compound; system; method; remark; ground-state Bader charge of W [e]; Bader atomic charge q(W) in the core-hole final state, hole charge counted [e]
pristine tungsten (110) substrate; "surface W atom (bonded to 10 W, and to O of the adsorbate; 0.1 Å above the adsorbate-free surface's top heavy atom; one of 2 alike) beside intact adsorbed CO2, adsorbed at an areal density of 0.88/nm²"; r²SCAN on r²SCAN+rVV10 geometries; at best metastable, as a reacted form is lower; 0.23; -0.31